Relaxed structures from a DFT study of these cases:
- C on Ga's site with added H near the interface of Al2O3 on GaN(0001)
- C on Ga's site near the interface of Al2O3 on GaN(0001)

They can include metastable forms and reference structures, such as a clean host or a free molecule. Learned potentials proposed many of the starting structures, and made any amorphous part.

A periodic cell (Al52CGa74H4N75O79, charge +1), relaxed in HSE06:
285
Lattice="11.4785 0 0 -0.4415 11.47 0 -0.3313 -0.3754 23.6772" pbc="T T T"
N 3.418 0.886 0
N 5.589 3.244 0.002
N 0.796 10.093 0.044
N 8.741 2.458 0.132
N 2.52 4.01 0.102
N 7.865 5.503 0.074
N 0.336 1.679 0.228
N 10.956 4.79 0.158
N 4.741 6.272 0.198
N 6.969 8.556 0.177
N 3.898 9.366 0.216
N 6.537 0.173 0.253
N 1.687 7.059 0.259
N 10.043 7.829 0.293
N 9.162 10.885 0.309
Ga 5.156 1.486 0.686
Ga 2.159 2.199 0.718
Ga 7.353 3.742 0.685
Ga 10.476 3.006 0.784
Ga 4.309 4.471 0.765
Ga 1.226 5.253 0.828
Ga 9.578 6.013 0.826
Ga 6.552 6.752 0.787
Ga 3.471 7.575 0.845
Ga 0.343 8.356 0.797
Ga 5.67 9.828 0.837
Ga 2.536 10.627 0.764
Ga 10.974 11.325 0.826
Ga 8.3 0.73 0.858
Ga 8.695 9.075 0.905
N 5.176 1.441 2.685
N 2.109 2.213 2.696
N 10.508 2.965 2.741
N 7.398 3.738 2.697
N 4.301 4.496 2.732
N 0.355 8.331 2.722
N 8.29 0.691 2.788
N 1.226 5.297 2.791
N 9.625 6.042 2.802
N 6.52 6.791 2.755
N 3.405 7.566 2.802
N 8.754 9.073 2.849
N 5.658 9.851 2.779
N 2.517 10.611 2.756
N 10.973 11.346 2.788
Ga 5.636 3.221 3.34
Ga 6.507 0.189 3.372
Ga 3.42 0.935 3.355
Ga 0.359 1.683 3.371
Ga 8.725 2.486 3.376
Ga 2.543 3.992 3.374
Ga 10.94 4.742 3.394
Ga 7.843 5.512 3.371
Ga 4.747 6.279 3.369
Ga 1.624 7.093 3.431
Ga 10.127 7.821 3.426
Ga 6.972 8.565 3.414
Ga 3.878 9.362 3.377
Ga 0.783 10.044 3.442
Ga 9.178 10.886 3.403
N 6.515 0.186 5.32
N 3.376 0.899 5.318
N 0.356 1.621 5.331
N 8.738 2.473 5.331
N 5.631 3.235 5.304
N 2.504 4.038 5.336
N 10.938 4.724 5.344
N 7.883 5.566 5.326
N 4.701 6.323 5.326
N 3.889 9.362 5.325
N 9.182 10.884 5.347
N 7.037 8.582 5.358
N 1.405 7.293 5.461
N 10.416 7.904 5.458
N 0.703 9.747 5.464
Ga 4.299 4.513 5.935
Ga 8.281 0.689 5.966
Ga 5.168 1.439 5.95
Ga 2.088 2.211 5.983
Ga 10.511 2.926 5.984
Ga 7.414 3.756 5.953
Ga 1.166 5.314 6.006
Ga 9.677 6.04 5.978
Ga 6.518 6.81 5.956
Ga 3.374 7.622 5.967
C 0.348 8.313 5.979
Ga 8.827 9.105 5.988
Ga 5.67 9.87 5.961
Ga 2.529 10.561 5.988
Ga 10.939 11.303 6.008
N 0.347 8.312 7.554
N -0.077 -0.104 7.94
N 8.291 0.672 7.912
N 5.17 1.451 7.891
N 2.091 2.206 7.933
N 10.519 2.942 7.937
N 7.413 3.745 7.897
N 4.308 4.514 7.87
N 9.61 6.016 7.905
N 6.533 6.817 7.891
N 3.422 7.583 7.892
N 8.771 9.095 7.915
N 5.639 9.882 7.899
N 2.536 10.624 7.912
N 1.204 5.263 7.95
Ga 8.733 2.455 8.541
Ga 5.631 3.237 8.501
Ga 2.569 3.983 8.541
Ga 4.763 6.3 8.486
Ga 1.661 7.068 8.482
Ga 10.083 7.792 8.491
Ga 6.979 8.616 8.511
Ga 3.876 9.369 8.54
Ga 0.788 10.064 8.519
Ga 6.509 0.206 8.556
Ga 3.419 0.937 8.577
Ga 0.35 1.665 8.629
Ga 10.897 4.736 8.582
Ga 7.837 5.532 8.551
Ga 9.187 10.887 8.579
N 5.629 3.258 10.424
N 4.776 6.322 10.402
N 6.992 8.67 10.434
N 6.487 0.252 10.497
N 3.393 0.928 10.525
N 8.74 2.46 10.471
N 2.595 3.984 10.493
N 10.873 4.742 10.541
N 7.813 5.541 10.506
N 1.679 7.047 10.472
N 10.097 7.762 10.454
N 3.857 9.378 10.465
N 0.797 9.993 10.492
N 9.216 10.889 10.511
N 0.345 1.631 10.615
Ga 7.39 3.725 11.047
Ga 1.22 5.231 10.978
Ga 10.474 2.926 11.145
Ga 4.374 4.558 11.069
Ga 6.506 6.875 11.061
Ga 3.479 7.59 11.057
Ga 8.785 9.104 11.055
Ga 5.634 9.927 11.063
Ga 8.28 0.676 11.169
Ga 5.144 1.523 11.161
Ga 2.121 2.22 11.196
Ga 9.538 6.032 11.243
Ga 0.34 8.236 11.227
Ga 2.531 10.609 11.176
Ga -0.504 11.257 11.261
H 8.328 0.629 12.705
O 1.102 5.047 12.811
O 6.576 7.402 12.817
O 4.793 1.934 12.932
O 7.315 3.372 12.865
O 4.762 4.776 12.913
O 3.866 7.51 12.86
O 9.093 8.943 12.878
O 5.314 10.009 12.869
O 1.843 2.473 13.029
O -0.228 10.687 13.05
O 10.399 3.014 13.07
O 9.039 6.146 13.104
O 0.236 7.847 13.122
O 2.546 10.831 13.058
Al 8.138 7.68 13.641
Al 5.602 3.302 13.743
Al 0.517 3.604 13.78
Al 5.284 8.4 13.795
Al 8.723 2.91 13.881
Al 4.031 6.083 13.9
Al 0.846 6.384 13.927
Al 4.145 10.918 13.939
Al 10.574 9.195 14.046
Al 1.13 11.119 14.285
Al 2.846 2.389 14.513
O 8.667 1.337 14.741
O -0.278 5.237 14.813
O 2.434 6.199 14.751
O 6.973 8.633 14.831
Al 9.343 5.749 14.893
O 5.55 0.473 15.004
O 4.127 3.575 14.993
O 5.083 6.885 15.036
O 4.241 9.435 14.965
O 9.652 7.629 15.081
O 3.069 0.725 15.182
O 0.429 0.768 15.163
O 6.668 2.979 15.214
O 8.979 4.034 15.167
O 0.705 9.607 15.213
O 9.447 10.249 15.177
O 1.36 3.133 15.344
Al 10.153 0.503 15.359
Al 7.038 1.175 15.582
O 7.527 5.952 15.639
Al 7.974 9.644 15.918
Al 6.505 7.334 16.105
Al 7.471 4.23 16.278
Al 4.522 0.837 16.493
Al 2.425 6.489 16.502
O 7.28 11.099 16.546
Al 0.632 1.974 16.628
Al -0.161 5.071 16.623
Al 4.347 3.954 16.72
Al 4.071 9.162 16.654
O 10.341 1.447 16.828
O 2.589 8.216 16.836
O 9.73 5.83 16.947
O 0.749 6.504 16.884
Al 0.973 9.084 16.877
Al 9.618 7.611 17.012
O 7.973 8.281 17.06
O 6.164 1.433 17.197
O 3.824 2.357 17.278
O 5.33 8.057 17.342
O 5.924 4.518 17.36
O 3.232 5.209 17.409
O 10.762 8.904 17.428
O -0.002 3.561 17.503
O 3.983 10.755 17.46
O 8.514 3.822 17.763
Al 9.572 2.46 18.019
Al 7.161 0.36 18.068
O 1.521 1.397 18.116
O 1.546 9.849 18.468
Al 9.061 5.358 18.693
O 8.507 1.183 18.751
Al 3.283 2.316 18.957
O 9.694 7.216 18.995
Al 5.07 7.686 19.059
Al 10.274 9.314 19.109
Al 1.533 -0.024 19.203
Al 5.888 4.639 19.183
O 5.912 10.803 19.254
O -0.631 11.029 19.311
Al 0.306 3.481 19.387
O 2.132 3.679 19.362
O 10.706 4.964 19.446
Al 2.931 5.321 19.38
O 4.65 6.017 19.419
O 3.743 8.818 19.429
O 8.685 10.12 19.385
Al 4.093 10.656 19.359
O 10.566 2.204 19.502
O 1.67 6.645 19.463
O 3.392 0.605 19.609
Al 9.862 0.509 19.692
O 4.798 3.284 19.678
O 7.531 5.193 19.71
Al 1.938 8.449 19.652
Al -0.204 6.668 19.816
Al 7.11 9.698 19.888
O 6.479 8.112 19.958
O 0.104 8.505 20.084
O 1.578 -0.279 21.142
O 0.533 3.637 21.327
O 3.048 5.138 21.317
O 3.972 10.623 21.34
O 9.319 0.634 21.429
O 6.73 2.111 21.37
O 2.032 8.652 21.478
O 3.404 2.287 21.578
Al 5.232 2.955 21.556
O 8.963 3.863 21.611
O 5.8 4.781 21.565
O 10.771 6.317 21.562
Al 3.16 0.458 21.682
Al 7.596 5.129 21.651
O 8.007 6.918 21.738
O 7.244 9.759 21.66
O 4.823 7.648 21.776
O 10.03 9.262 21.766
Al 0.472 9.597 21.764
Al 8.344 2.14 21.918
Al 2.233 3.647 21.877
Al 10.607 4.525 21.941
Al 6.624 8.072 21.903
Al 4.473 5.901 22.006
Al 3.653 9.008 22.026
Al 9.617 7.524 22.142
Al 8.769 10.477 22.157
H 6.238 -0.233 22.91
H -0.019 1.272 22.886
H 1.373 6.693 22.918

A periodic cell (Al52CGa74H4N75O79, net moment 1 μB), relaxed in HSE06:
285
Lattice="11.4785 0 0 -0.4415 11.47 0 -0.3313 -0.3754 23.6772" pbc="T T T"
N 0.802 10.114 0.034
N 8.743 2.472 0.126
N 2.523 4.037 0.101
N 7.871 5.522 0.075
N 6.542 0.186 0.246
N 0.34 1.716 0.191
N 10.959 4.814 0.161
N 4.742 6.293 0.204
N 6.978 8.57 0.179
N 3.91 9.374 0.204
N 1.683 7.086 0.278
N 10.057 7.85 0.303
N 9.157 10.896 0.293
Ga 5.165 1.504 0.68
Ga 2.161 2.217 0.71
Ga 7.36 3.759 0.689
Ga 2.555 10.653 0.745
Ga 10.478 3.028 0.783
Ga 4.313 4.491 0.772
Ga 1.228 5.277 0.845
Ga 9.584 6.037 0.843
Ga 6.555 6.77 0.799
Ga 0.349 8.394 0.843
Ga 5.676 9.841 0.844
Ga 10.972 11.364 0.795
Ga 8.305 0.742 0.86
Ga 3.467 7.595 0.862
Ga 8.706 9.091 0.919
N 5.201 1.471 2.667
N 2.115 2.237 2.678
N 10.499 2.999 2.728
N 7.404 3.757 2.69
N 4.306 4.518 2.733
N 2.57 10.66 2.691
N 10.953 11.414 2.72
N 8.295 0.703 2.785
N 1.222 5.32 2.802
N 9.626 6.068 2.812
N 6.518 6.809 2.762
N 3.394 7.584 2.817
N 0.367 8.398 2.769
N 5.667 9.862 2.781
N 8.767 9.085 2.862
Ga 3.443 0.968 3.345
Ga 5.644 3.242 3.342
Ga 6.514 0.203 3.372
Ga 0.356 1.72 3.364
Ga 8.727 2.499 3.377
Ga 2.545 4.008 3.375
Ga 10.934 4.761 3.41
Ga 7.841 5.527 3.377
Ga 4.74 6.303 3.386
Ga 6.983 8.582 3.429
Ga 3.872 9.389 3.381
Ga 0.818 10.182 3.439
Ga 9.201 10.905 3.403
Ga 1.604 7.122 3.473
Ga 10.15 7.841 3.468
N 6.526 0.186 5.321
N 3.465 0.998 5.296
N 0.34 1.743 5.313
N 8.725 2.471 5.333
N 5.645 3.261 5.302
N 2.526 4.023 5.33
N 7.838 5.545 5.329
N 4.68 6.34 5.341
N 3.884 9.373 5.328
N 0.846 10.28 5.291
N 9.207 10.886 5.347
N 10.913 4.726 5.357
N 7.052 8.584 5.373
N 1.362 7.152 5.519
N 10.373 7.772 5.515
Ga -0.041 -0.077 5.95
Ga 5.205 1.47 5.949
Ga 4.301 4.521 5.937
Ga 2.541 10.668 5.932
Ga 8.297 0.672 5.961
Ga 2.103 2.209 5.96
Ga 10.491 2.947 5.989
Ga 7.404 3.747 5.96
Ga 1.17 5.229 6.02
Ga 9.612 5.987 5.998
Ga 6.502 6.815 5.961
Ga 3.327 7.639 5.979
Ga 8.864 9.101 6.003
Ga 5.665 9.868 5.957
C 0.222 7.837 6.16
N 0.299 8.142 7.596
N -0.085 -0.116 7.918
N 8.287 0.649 7.914
N 5.174 1.438 7.897
N 2.092 2.177 7.925
N 10.505 2.919 7.949
N 7.401 3.72 7.909
N 4.302 4.498 7.878
N 9.58 5.965 7.932
N 6.522 6.801 7.902
N 3.397 7.563 7.908
N 8.775 9.067 7.932
N 5.635 9.865 7.902
N 2.544 10.611 7.891
N 1.196 5.202 7.974
Ga 0.781 10.027 8.429
Ga 8.725 2.43 8.544
Ga 5.622 3.218 8.509
Ga 2.567 3.943 8.546
Ga 4.748 6.288 8.486
Ga 1.653 7.001 8.521
Ga 10.051 7.733 8.534
Ga 6.975 8.603 8.509
Ga 3.861 9.356 8.526
Ga 6.506 0.188 8.552
Ga 3.416 0.91 8.565
Ga 0.348 1.638 8.615
Ga 10.884 4.704 8.598
Ga 7.812 5.504 8.566
Ga 9.196 10.868 8.565
N 5.619 3.238 10.436
N 4.766 6.303 10.408
N 6.981 8.652 10.439
N 6.478 0.234 10.5
N 3.389 0.905 10.522
N 8.731 2.436 10.481
N 2.592 3.956 10.504
N 7.797 5.518 10.525
N 1.676 7.01 10.504
N 10.074 7.731 10.487
N 3.849 9.357 10.462
N 0.788 9.959 10.455
N 9.208 10.867 10.506
N 0.34 1.607 10.613
N 10.863 4.717 10.564
Ga 1.213 5.196 10.991
Ga 10.469 2.896 11.145
Ga 7.381 3.699 11.051
Ga 4.366 4.54 11.074
Ga 6.495 6.86 11.064
Ga 3.472 7.573 11.06
Ga 8.772 9.088 11.059
Ga 5.62 9.91 11.059
Ga 8.274 0.649 11.167
Ga 5.133 1.501 11.163
Ga 2.114 2.19 11.19
Ga 0.331 8.214 11.219
Ga 2.514 10.584 11.154
Ga -0.503 11.225 11.232
Ga 9.524 6.003 11.259
H 8.316 0.596 12.706
O 1.104 5.02 12.826
O 6.564 7.391 12.824
O 4.775 1.922 12.942
O 7.308 3.351 12.873
O 4.757 4.765 12.922
O 3.863 7.503 12.866
O 9.078 8.932 12.887
O 5.303 10.003 12.87
O 1.838 2.444 13.027
O -0.232 10.661 13.034
O 2.535 10.82 13.049
O 10.397 2.994 13.08
O 9.024 6.131 13.121
O 0.227 7.828 13.127
Al 8.126 7.667 13.643
Al 5.597 3.29 13.746
Al 0.519 3.574 13.779
Al 5.273 8.397 13.795
Al 8.722 2.902 13.884
Al 4.028 6.077 13.903
Al 0.841 6.366 13.927
Al 4.132 10.918 13.938
Al 10.567 9.178 14.038
Al 1.12 11.103 14.264
Al 2.857 2.37 14.498
O 8.663 1.33 14.742
O -0.285 5.23 14.822
O 2.43 6.193 14.753
O 6.966 8.627 14.834
Al 9.339 5.744 14.903
O 5.55 0.464 15.006
O 4.126 3.56 14.999
O 5.076 6.878 15.045
O 4.233 9.433 14.966
O 0.427 0.758 15.146
O 9.65 7.624 15.087
O 3.077 0.711 15.18
O 6.663 2.973 15.222
O 8.972 4.027 15.172
O 0.703 9.6 15.209
O 9.445 10.243 15.175
O 1.369 3.116 15.341
Al 10.152 0.496 15.351
Al 7.036 1.169 15.583
O 7.521 5.947 15.647
Al 7.973 9.638 15.915
Al 6.5 7.331 16.107
Al 7.467 4.224 16.283
Al 4.521 0.834 16.496
Al 2.423 6.486 16.503
O 7.281 11.092 16.545
Al 0.637 1.962 16.619
Al -0.165 5.068 16.629
Al 4.346 3.948 16.724
Al 4.067 9.16 16.656
O 10.344 1.442 16.818
O 2.585 8.214 16.836
O 9.725 5.831 16.948
O 0.748 6.495 16.893
Al 0.972 9.09 16.875
Al 9.619 7.613 17.014
O 7.972 8.278 17.061
O 6.166 1.426 17.199
O 3.829 2.353 17.292
O 5.33 8.06 17.342
O 5.925 4.514 17.364
O 3.235 5.208 17.406
O 10.763 8.908 17.429
O -0.009 3.552 17.497
O 3.984 10.753 17.462
O 8.517 3.822 17.767
Al 9.588 2.464 18.01
Al 7.171 0.358 18.067
O 1.511 1.384 18.101
O 1.549 9.853 18.464
O 8.516 1.188 18.74
Al 9.064 5.361 18.694
Al 3.315 2.332 18.983
O 9.697 7.223 18.991
Al 5.074 7.691 19.061
Al 10.274 9.314 19.114
Al 1.534 -0.019 19.198
Al 5.896 4.65 19.188
O 5.916 10.804 19.25
O -0.631 11.029 19.314
Al 0.312 3.485 19.387
O 2.137 3.682 19.353
O 10.716 4.972 19.431
Al 2.937 5.327 19.38
O 4.654 6.023 19.408
O 3.746 8.822 19.422
O 8.684 10.124 19.371
Al 4.097 10.66 19.361
O 10.573 2.207 19.5
O 1.678 6.649 19.462
O 3.399 0.614 19.604
Al 9.865 0.514 19.688
O 4.811 3.296 19.682
O 7.538 5.204 19.711
Al 1.941 8.454 19.651
Al -0.199 6.673 19.814
Al 7.114 9.697 19.882
O 6.489 8.11 19.951
O 0.111 8.507 20.079
O 1.586 -0.271 21.131
O 0.538 3.655 21.322
O 3.058 5.149 21.312
O 3.976 10.63 21.329
O 9.314 0.641 21.419
O 6.736 2.13 21.361
O 2.039 8.662 21.471
O 3.403 2.306 21.557
Al 5.24 2.973 21.574
O 8.972 3.877 21.609
O 5.807 4.802 21.563
O 10.775 6.326 21.557
O 7.243 9.766 21.65
Al 3.166 0.472 21.676
Al 7.605 5.144 21.666
O 8.021 6.933 21.739
O 4.832 7.656 21.765
O 10.032 9.272 21.751
Al 0.48 9.608 21.768
Al 8.348 2.152 21.918
Al 2.236 3.666 21.885
Al 6.633 8.08 21.911
Al 10.614 4.539 21.953
Al 4.477 5.915 22.018
Al 3.661 9.015 22.024
Al 9.631 7.538 22.154
Al 8.767 10.485 22.151
H -0.011 1.329 22.849
H 6.245 -0.228 22.904
H 1.358 6.729 22.937
N 3.098 0.538 23.651
N 5.261 2.892 23.668

A periodic cell (Al52CGa74H4N75O79, charge -1), relaxed in HSE06:
285
Lattice="11.4785 0 0 -0.4415 11.47 0 -0.3313 -0.3754 23.6772" pbc="T T T"
N 0.794 10.091 0.029
N 8.745 2.46 0.121
N 2.535 3.996 0.075
N 10.957 4.788 0.127
N 7.874 5.502 0.051
N 6.539 0.175 0.243
N 0.337 1.687 0.203
N 4.76 6.261 0.164
N 1.701 7.05 0.219
N 6.965 8.559 0.157
N 3.905 9.368 0.189
N 10.048 7.837 0.282
N 9.155 10.893 0.284
Ga 5.157 1.484 0.689
Ga 2.161 2.193 0.713
Ga 7.36 3.745 0.688
Ga 10.48 3.014 0.782
Ga 4.316 4.47 0.76
Ga 1.236 5.239 0.799
Ga 9.59 6.015 0.817
Ga 6.561 6.752 0.779
Ga 3.489 7.567 0.816
Ga 0.364 8.341 0.798
Ga 5.667 9.829 0.836
Ga 2.539 10.62 0.756
Ga 10.967 11.335 0.806
Ga 8.299 0.736 0.859
Ga 8.69 9.086 0.889
N 5.171 1.443 2.677
N 2.112 2.196 2.676
N 10.504 2.982 2.729
N 7.402 3.749 2.686
N 4.312 4.491 2.714
N 1.241 5.247 2.72
N 6.542 6.794 2.732
N 3.458 7.557 2.732
N 0.392 8.301 2.711
N 2.512 10.604 2.731
N 10.949 11.368 2.749
N 8.278 0.707 2.782
N 9.638 6.052 2.777
N 8.734 9.101 2.813
N 5.644 9.859 2.768
Ga 5.641 3.222 3.346
Ga 6.497 0.189 3.377
Ga 3.413 0.92 3.356
Ga 0.354 1.699 3.363
Ga 8.728 2.501 3.38
Ga 2.553 3.976 3.379
Ga 10.97 4.765 3.393
Ga 7.862 5.526 3.372
Ga 4.769 6.276 3.376
Ga 1.703 7.02 3.441
Ga 10.124 7.852 3.372
Ga 6.959 8.573 3.406
Ga 3.861 9.336 3.378
Ga 0.756 10.051 3.387
Ga 9.166 10.902 3.41
N 6.491 0.184 5.321
N 3.364 0.858 5.312
N 0.337 1.699 5.317
N 8.741 2.502 5.33
N 5.656 3.217 5.302
N 2.56 3.936 5.325
N 10.974 4.779 5.337
N 7.928 5.585 5.321
N 4.81 6.276 5.316
N 1.758 6.954 5.297
N 10.24 8.057 5.338
N 6.96 8.602 5.344
N 3.84 9.329 5.319
N 0.548 9.925 5.346
N 9.134 10.935 5.352
Ga 4.318 4.501 5.931
Ga 11.317 -0.028 6.034
Ga 8.246 0.727 5.974
Ga 5.148 1.433 5.952
Ga 2.099 2.187 5.99
Ga 10.513 3.003 5.988
Ga 7.425 3.782 5.954
Ga 1.275 5.302 6.006
Ga 9.718 6.102 5.967
Ga 6.547 6.805 5.966
Ga 3.396 7.521 5.971
C -0.205 8.852 5.997
Ga 8.686 9.171 6.012
Ga 5.596 9.869 5.969
Ga 2.473 10.523 5.977
N -0.185 8.828 7.279
N 8.272 0.698 7.92
N 5.158 1.451 7.895
N 2.098 2.194 7.943
N 10.517 2.985 7.942
N 7.419 3.763 7.899
N 4.325 4.504 7.875
N 9.635 6.048 7.892
N 6.55 6.817 7.903
N 3.445 7.549 7.914
N 8.698 9.117 7.942
N 5.602 9.889 7.911
N 2.514 10.606 7.9
N -0.092 -0.039 7.969
N 1.249 5.254 7.974
Ga 8.742 2.477 8.537
Ga 5.638 3.237 8.5
Ga 2.578 3.985 8.545
Ga 7.866 5.553 8.545
Ga 4.766 6.296 8.495
Ga 10.133 7.811 8.507
Ga 6.945 8.623 8.528
Ga 3.837 9.325 8.539
Ga 0.786 9.998 8.537
Ga 6.495 0.204 8.555
Ga 3.404 0.912 8.572
Ga 0.346 1.698 8.638
Ga 10.951 4.783 8.574
Ga 1.571 7.173 8.623
Ga 9.18 10.9 8.579
N 5.643 3.254 10.43
N 4.81 6.311 10.424
N 6.485 0.252 10.503
N 3.4 0.908 10.531
N 8.745 2.468 10.474
N 2.619 3.95 10.515
N 7.839 5.541 10.51
N 10.086 7.779 10.491
N 6.985 8.671 10.459
N 3.855 9.368 10.485
N 0.787 10.01 10.539
N 9.208 10.9 10.527
N 0.345 1.646 10.633
N 10.894 4.752 10.555
N 1.76 6.978 10.724
Ga 7.4 3.731 11.045
Ga 1.253 5.192 11.029
Ga 10.478 2.943 11.138
Ga 4.384 4.555 11.073
Ga 6.531 6.87 11.07
Ga 3.518 7.573 11.111
Ga 8.783 9.112 11.066
Ga 5.627 9.925 11.059
Ga 8.277 0.686 11.162
Ga 5.143 1.522 11.158
Ga 2.13 2.198 11.201
Ga 9.561 6.039 11.242
Ga 0.375 8.208 11.209
Ga 2.528 10.595 11.187
Ga -0.506 11.267 11.267
H 8.31 0.67 12.703
O 6.616 7.377 12.841
O 4.797 1.942 12.936
O 7.317 3.381 12.874
O 4.763 4.775 12.932
O 1.084 4.969 12.862
O 3.944 7.526 12.909
O 9.092 8.964 12.904
O 5.359 9.998 12.882
O 1.84 2.413 13.053
O 10.39 2.985 13.085
O 9.057 6.136 13.121
O -0.229 10.709 13.076
O 2.569 10.832 13.089
O 0.211 7.846 13.172
Al 5.604 3.307 13.74
Al 8.173 7.674 13.652
Al 0.511 3.539 13.789
Al 5.333 8.383 13.806
Al 8.721 2.897 13.88
Al 4.045 6.085 13.92
Al 0.835 6.358 13.912
Al 4.178 10.874 13.931
Al 10.593 9.203 14.032
Al 1.138 11.141 14.291
Al 2.85 2.389 14.528
O 2.43 6.204 14.748
O 8.654 1.327 14.754
O -0.295 5.249 14.843
Al 9.345 5.732 14.898
O 6.983 8.614 14.853
O 5.527 0.467 15.006
O 4.126 3.57 15.011
O 4.277 9.415 14.978
O 5.097 6.85 15.081
O 9.629 7.615 15.105
O 3.039 0.745 15.236
O 0.416 0.785 15.16
O 6.659 2.972 15.224
O 8.976 4.016 15.178
O 0.723 9.639 15.234
O 9.457 10.239 15.202
Al 10.147 0.495 15.357
O 1.357 3.135 15.364
Al 7.021 1.166 15.581
O 7.537 5.933 15.677
Al 7.981 9.631 15.93
Al 6.515 7.318 16.125
Al 7.472 4.214 16.29
Al 4.498 0.832 16.496
Al 2.424 6.478 16.5
O 7.265 11.082 16.543
Al 0.628 1.958 16.629
Al -0.163 5.055 16.632
Al 4.354 3.947 16.733
Al 4.076 9.145 16.66
O 10.334 1.421 16.838
O 2.586 8.208 16.84
O 0.765 6.458 16.938
Al 0.984 9.106 16.884
O 9.734 5.822 16.979
Al 9.621 7.603 17.011
O 7.978 8.278 17.087
O 6.154 1.42 17.198
O 3.827 2.357 17.304
O 5.93 4.501 17.381
O 3.246 5.21 17.415
O 5.337 8.052 17.357
O 10.779 8.885 17.436
O -0.027 3.538 17.51
O 3.979 10.742 17.459
O 8.515 3.809 17.775
Al 9.581 2.453 18.019
Al 7.16 0.352 18.062
O 1.498 1.383 18.117
O 1.557 9.851 18.475
O 8.505 1.176 18.746
Al 9.069 5.35 18.698
Al 3.32 2.322 18.991
O 9.703 7.224 19.014
Al 5.073 7.678 19.068
Al 10.27 9.287 19.118
Al 1.529 -0.025 19.206
Al 5.901 4.635 19.204
O 5.911 10.793 19.246
O -0.632 11.007 19.319
Al 0.312 3.462 19.385
O 2.139 3.671 19.35
Al 2.935 5.317 19.372
O 4.656 6.01 19.425
O 3.746 8.811 19.424
O 8.682 10.114 19.364
Al 4.091 10.65 19.352
O 10.566 2.189 19.507
O 10.714 4.955 19.452
O 1.683 6.641 19.479
O 3.395 0.599 19.598
Al 9.861 0.494 19.68
O 4.816 3.274 19.688
O 7.544 5.2 19.71
Al 1.943 8.445 19.653
Al -0.191 6.661 19.814
O 6.491 8.101 19.949
Al 7.112 9.688 19.873
O 0.118 8.498 20.085
O 1.582 -0.278 21.136
O 0.542 3.626 21.313
O 3.059 5.124 21.301
O 3.978 10.621 21.323
O 9.317 0.628 21.413
O 6.738 2.095 21.357
O 3.409 2.277 21.549
O 5.816 4.773 21.539
O 2.041 8.66 21.469
Al 5.247 2.944 21.574
O 8.968 3.856 21.59
O 10.777 6.314 21.555
O 7.241 9.758 21.641
Al 3.165 0.45 21.684
Al 7.61 5.13 21.662
O 8.015 6.921 21.729
O 4.827 7.643 21.749
O 10.025 9.262 21.739
Al 0.477 9.597 21.762
Al 8.35 2.135 21.913
Al 2.242 3.638 21.868
Al 10.612 4.519 21.923
Al 6.629 8.071 21.899
Al 4.485 5.893 21.985
Al 3.663 9.007 22.015
Al 9.625 7.524 22.137
Al 8.765 10.476 22.144
H 6.241 -0.228 22.902
H -0.018 1.291 22.862
H 1.379 6.69 22.879
N 3.093 0.506 23.661
N 5.265 2.864 23.66
